First-principles data

gas-phase dissociation SbH2(NHtBu) → SbH(NHtBu) + H | CCSD(T)//ωB97X-D3(BJ) (remark: not checked against measurements) | bond dissociation energy at 0 K: 2.67 eV
an isolated pair of neutral Ta and Pb atoms, lowest electronic state found, relative to the separate atoms | scalar-relativistic PBE0 (remark: not checked against measurements; lacks spin-orbit coupling, which matters here) | interaction energy (2 Å apart): 3.469 eV | interaction energy (2.2 Å apart): 0.041 eV | interaction energy (2.4 Å apart): -1.508 eV
Au at the coincidence boundary between Mo (110) and Ru (0001), 1.05 nm² of interface per solute atom, supercell with 15:16 surface cells, rotation angle 24.7°, in-plane strains in Ru of 3% and 0.9% | PBEsol (remark: the same calculation in r2SCAN missed its lab check; an idealized interface, with no sites tried inside the Ru) | Rice-Wang change in the work of separation per solute atom (negative if embrittling) (solute on the Ru fracture surface): -0.47 eV
p(2×2)-O on Ru(0001) at a quarter monolayer in hcp hollows, band of the antisymmetric C-H stretch of CH3 bonded to three Ru (one mode per cell) at the reacting site after the step AlMe3 → AlMe2* + Me*, 1.0 nm² supercell | rev-vdW-DF2 (remark: such values missed their lab check in r2SCAN+rVV10; the product may have lower forms) | harmonic wavenumber: 2969 cm-1
IrCp(CO)2 adsorbed on Ir(100) | rev-vdW-DF2 (remark: an adsorbate's ring lies on the surface, and has nearly left its metal) | shortest bond from adsorbate Ir to surface Ir: 2.62 Å | shortest bond from adsorbate C to surface Ir: 1.98 Å | longest Ir-C bond length within the adsorbate: 2.07 Å | longest C-C bond length within the adsorbate: 1.50 Å | longest C-O bond length within the adsorbate: 1.18 Å
4H-SiC (P63mc), Mg on Si's site next to Si on C's site, in its lowest form at each charge | r2SCAN (remark: not checked against measurements) | relaxation volume (charge -1, Fermi level at the valence band top): 20.3 Å³ | relaxation volume (charge -1, Fermi level at the conduction band bottom): 19.9 Å³ | slope of the formation energy with tensile biaxial strain in the (001) plane (charge -1, Fermi level at the valence band top): -667 meV/% | slope of the formation energy with tensile strain under uniaxial stress along [100] (charge -1, Fermi level at the valence band top): -267 meV/%
zinc-blende AlAs (F-43m), Si on Al's site next to interstitial H, charge 0, C3v symmetry, local vibrational mode: the highest of 2, mainly a stretch of Si-H | r2SCAN (remark: the neighbours' giving way would lower it by roughly 3%) | anharmonic fundamental wavenumber (along this mode alone): 1705 cm-1 | anharmonic first-overtone wavenumber: 3324 cm-1 | anharmonic fundamental wavenumber (with D in place of H): 1240 cm-1 | anharmonic H/D wavenumber ratio: 1.375 | anharmonic change of the wavenumber (from the harmonic one): -5.0 %
clean AlN(10-10), surface N atom (bonded to 3 Al, and to C of the adsorbate; 0.1 Å above the adsorbate-free surface's top heavy atom) beside intact adsorbed Mo(CO)6, surface coverage 1.08 nm⁻² | r²SCAN on r²SCAN+rVV10 geometries (remark: a bond of the surface opens) | Bader charge of N (ground state): -1.95 e | Bader charge of N (with the core hole, counting its charge): -1.56 e
reaction H2O* + O* → 2 OH* on Si-terminated TaSi2(10-12) precovered with 11.8 O per nm², 1.53 nm² surface supercell | optB88-vdW//rev-vdW-DF2 (remark: the same calculation in rev-vdW-DF2 missed its lab check on clean surfaces' barriers; the surface itself rearranges; the layer rearranges into a lower form than its reference; the layer has a lower arrangement that the search missed; the barrier may be too low, as DFT didn't follow the whole path) | activation barrier from the separately adsorbed reactants: 0.43 eV | reverse activation barrier from the separately adsorbed products: 2.59 eV
amorphous InGaZnO4 with an amorphous SiO2 overlayer (model #2), Si atom (bonded to 4 O at 1.62 to 1.65 Å; 2.8 Å from the defect's centre; 1.1 Å into the amorphous SiO2 from the interface) at an O vacancy with added H (charge +1; 1.0 Å into the amorphous InGaZnO4 from the interface) in a stack | HSE06 (remark: one small model of the interface; includes a wider rearrangement of the stack) | intrinsic-atomic-orbital (IAO) charge of Si (ground state): 1.78 e
VN (P-6m2), solute Sc atoms, chemical-potential range limited by precipitation of the pure elements or by vacancies forming spontaneously, without other compounds as competing phases | r2SCAN (remark: this method missed its lab check; this route is in doubt) | equilibrium activation energy of diffusion by V vacancies, from its most stable site (V-rich): 6.42 eV | equilibrium activation energy of diffusion by V vacancies, from its most stable site (N-rich): 3.71 eV
reaction SiH3CH3* → CH3* + SiH3* on Si-terminated Mo3Si(110) precovered with 7.4 CH3 per nm², 1.35 nm² surface supercell | optB88-vdW//rev-vdW-DF2 (remark: the same calculation in rev-vdW-DF2 missed its lab check on clean surfaces' barriers; the layer has a lower arrangement that the search missed; the layer rearranges into a higher form than its reference, and a lower one may exist) | energy of the transition state relative to the gas-phase reactant: 0.75 eV | energy of the transition state less that on the clean surface, both relative to the gas: 1.08 eV
substitutional C at the Si site near the interface between SiO2 and the polar faces of 4H-SiC, 4H-SiC(0001)/a-SiO2, Si face, interface 1, 4.9 Å into a-SiO2, site coordinated by 4 O | TASK (remark: one site in one model; shallow levels aren't counted) | stable charge across the gap of 4H-SiC: 0.00 e
fluorinated monoclinic HfO2(001), with 7.6 bridging F per nm², C atom (bonded to 3 H and Si, and to Hf of the surface) of intact adsorbed SiMe3(NHSiMe3), coverage 0.95 per nm² | r²SCAN on r²SCAN+rVV10 geometries (remark: one of several forms of this termination; the surface is metastable, as it has a lower form) | Bader charge of C (ground state): -0.75 e | Bader charge of C (with the core hole, counting its charge): -1.45 e | adsorbate's gain of Bader electrons with the core hole (which overstates the charge transfer): 0.11
monoclinic ZrO2 (P21/c), N-Y pair (N_O–Y_Zr), charge -1, spin 1/2, on the O site with 4 Zr at a mean 2.21 Å, about C1 symmetry, nucleus: O with 3 Zr at 2.14 to 2.21 Å and 1 Y at 2.25 Å, 2.75 Å from the atom with the most spin | DD-PBE0 on HSE06 geometries (remark: this charge is never the stable one) | isotropic ¹⁷O hyperfine coupling a: -6.38 MHz | axial ¹⁷O hyperfine coupling b (A∥ = a + 2b): -4.18 MHz | quadrupole coupling eQVzz/h of ¹⁷O: 1.30 MHz | net spin on the atom (in its Voronoi cell): 0.022 electrons
interfacial Mo in the Rh(111)/Ta-TaN(0001) coincidence interface (Ta-terminated TaN, WC structure type), solute on an Rh site 3.3 Å from the interface, one per 1.00 nm², 16:13 cell match, 13.9° rotation, TaN strain 1.5% and 1.5% | r2SCAN (remark: not checked against measurements; an idealized interface, with no sites tried inside the TaN) | segregation energy from a substitutional site in bulk Rh (negative if bound): 0.25 eV